First-principles data

| Crystal | Space group | System | Theory | Remark | Result |
|---|---|---|---|---|---|
| beta-SiZr | - | - | PBEsol, Reuss's bound at 300 K | - | Reuss bulk modulus at 300 K by PBEsol 147 GPa |
| AlSbSe2Zn2 | Pmn2_1, orthorhombic | - | r²SCAN+rVV10 | - | computed least direct gap 0.84 eV |
| In4MgPtY | P4/mmm, tetragonal | - | r2SCAN | - | net magnetic moment 0.0 μB per atom |
| HfMoSc2 | Fm-3m, cubic | - | a learned potential, which relaxed it where DFT didn't | - | volume, as a learned potential alone relaxes it 20.27 Å³ per atom; formation energy, as a learned potential alone relaxes it 0.332 eV per atom; energy above rivals, as a learned potential alone relaxes it 390 meV per atom |
| β-BaO8P2Zr | - | - | r²SCAN+rVV10 | - | computed least direct gap 4.59 eV |
| Sr(HF2)F | P4/nmm | - | r2SCAN | - | net magnetic moment 0.0 μB per atom |
| BaC2N2S2 | I4cm, tetragonal | - | r2SCAN | - | net magnetic moment 0.0 μB per atom |
| BiBr3Ca3 | Pm-3m, cubic | - | r²SCAN+rVV10 | - | volume 33 Å³ per atom |
| CsO6TeV | Ima2, orthorhombic | - | HSE06 | without LO-TO splitting | highest zone-center phonon frequency 1059 cm⁻¹ |
| CuKTe2Zn | I-4m2, tetragonal | element: Cu | r²SCAN+rVV10, harmonic | - | lowest optical phonon at Γ (negative if imaginary) by r2SCAN -21 cm⁻¹; highest phonon at Γ without the LO shift by r2SCAN 187 cm⁻¹; lowest phonon among the waves that double the cell (negative if imaginary) by r2SCAN -32 cm⁻¹; most imaginary phonon (negative, or 0 if there is none) by r2SCAN -32 cm⁻¹; top of the phonon spectrum by r2SCAN 195 cm⁻¹ |
| Cl3Sb | P6_3/mmc, hexagonal | - | HSE06+D3 | - | volume 31 Å³ per atom |
| Co3MnSnV | P-3m1, trigonal | - | r2SCAN | - | volume 13 Å³ per atom |
| F6HfK2 | P-3m1, trigonal | - | HSE06 | - | computed band gap 9.5 eV |
| K2O3Sn2 | R-3m, rhombohedral | - | r2SCAN | - | mean electron effective mass 0.89 electron masses |
| Al2S4Zn | I-42m, tetragonal | - | PET-OMAD, quasi-harmonic to first order (on a structure that the potential relaxed and DFT didn't) | - | mean linear thermal expansion at 300 K by a learned potential 12.3 10⁻⁶/K; mean linear thermal expansion from 300 to 1000 K by a learned potential 13.5 10⁻⁶/K; mean Grüneisen parameter at 300 K by a learned potential 1.02; thermal expansion along a at 300 K by a learned potential 12.7 10⁻⁶/K; thermal expansion along b at 300 K by a learned potential 12.7 10⁻⁶/K; thermal expansion along c at 300 K by a learned potential 11.6 10⁻⁶/K |
| GeNiSr7 | P-6m2, hexagonal | - | r2SCAN | - | density 3.04 g/cm³; energy above competing phases 31 meV/atom; cohesive energy 2.54 eV/atom; states at Fermi level 0.67 per eV per atom |